Calculated properties

Rb2Sc2Bi2S (I4/mmm) by r2SCAN+rVV10 => Rb-site Vzz -1.46 ×10²¹ V/m², rubidium electric field gradient (EFG) asymmetry parameter 0.00, Rb quadrupolar coupling magnitude 4.71 MHz, highest NQR transition frequency for Rb 2.35 MHz, Sc-site Vzz -3.95 ×10²¹ V/m², scandium electric field gradient (EFG) asymmetry parameter 0.79
CaVSi₄O₁₁ (Pna2₁) by r2SCAN+U => Ca-site Vzz -1.64 ×10²¹ V/m², calcium electric field gradient (EFG) asymmetry parameter 0.40, Ca quadrupolar coupling magnitude 1.62 MHz, highest NQR transition frequency for Ca 0.340 MHz, V-site Vzz 7.41 ×10²¹ V/m², vanadium electric field gradient (EFG) asymmetry parameter 0.13
Y5Ir4Sn (P4/mmm) by r²SCAN => Sn-site Vzz -20.8 ×10²¹ V/m², tin electric field gradient (EFG) asymmetry parameter 0.00
Sr₂Au₃Sn₆ (P-62m) by r²SCAN => Sr-site Vzz -0.20 ×10²¹ V/m², strontium electric field gradient (EFG) asymmetry parameter 0.00, Sr quadrupolar coupling magnitude 1.48 MHz, highest NQR transition frequency for Sr 0.247 MHz
CsYCoBr₆ (C2) by r2SCAN+U+rVV10 => Co-site Vzz 7.54 ×10²¹ V/m², cobalt electric field gradient (EFG) asymmetry parameter 0.23, Co quadrupolar coupling magnitude 76.6 MHz, highest NQR transition frequency for Co 16.3 MHz
RbNbS₆ (Cc) by r2SCAN+rVV10 => Rb-site Vzz 3.36 ×10²¹ V/m², rubidium electric field gradient (EFG) asymmetry parameter 0.47, Rb quadrupolar coupling magnitude 10.8 MHz, highest NQR transition frequency for Rb 5.62 MHz, Nb-site Vzz 3.73 ×10²¹ V/m², niobium electric field gradient (EFG) asymmetry parameter 0.69
TbCo₃B₂ (P6/mmm) by r²SCAN => Co-site Vzz 3.86 ×10²¹ V/m², cobalt electric field gradient (EFG) asymmetry parameter 0.85, Co quadrupolar coupling magnitude 39.2 MHz, highest NQR transition frequency for Co 7.76 MHz, B-site Vzz -0.20 ×10²¹ V/m², boron electric field gradient (EFG) asymmetry parameter 0.14
FeRh₉Zn₂ (P4/mmm) by r²SCAN => Fe-site Vzz -0.30 ×10²¹ V/m², iron electric field gradient (EFG) asymmetry parameter 0.00, Zn-site Vzz 0.19 ×10²¹ V/m², zinc electric field gradient (EFG) asymmetry parameter 0.00, Zn quadrupolar coupling magnitude 0.559 MHz, highest NQR transition frequency for Zn 0.168 MHz
YMg₂ (Fd-3m) by r²SCAN => Y-site Vzz 0.00 ×10²¹ V/m², Mg-site Vzz 0.64 ×10²¹ V/m², magnesium electric field gradient (EFG) asymmetry parameter 0.00, Mg quadrupolar coupling magnitude 3.10 MHz, highest NQR transition frequency for Mg 0.931 MHz
V₄InGaC₂ (P-6m2) by r²SCAN => In-site Vzz -19.0 ×10²¹ V/m², indium electric field gradient (EFG) asymmetry parameter 0.00, In quadrupolar coupling magnitude 355 MHz, highest NQR transition frequency for In 59.1 MHz, Ga-site Vzz -13.2 ×10²¹ V/m², gallium electric field gradient (EFG) asymmetry parameter 0.00
Zr₄NiCuP₂ (Pm) by r²SCAN => Ni-site Vzz 1.78 ×10²¹ V/m², nickel electric field gradient (EFG) asymmetry parameter 0.86, Ni quadrupolar coupling magnitude 6.97 MHz, highest NQR transition frequency for Ni 3.89 MHz, Cu-site Vzz 2.84 ×10²¹ V/m², copper electric field gradient (EFG) asymmetry parameter 0.51
MgPdO₃ (R3c) by r²SCAN => Mg-site Vzz 0.84 ×10²¹ V/m², magnesium electric field gradient (EFG) asymmetry parameter 0.00, Mg quadrupolar coupling magnitude 4.03 MHz, highest NQR transition frequency for Mg 1.21 MHz, O-site Vzz 14.1 ×10²¹ V/m², oxygen electric field gradient (EFG) asymmetry parameter 0.78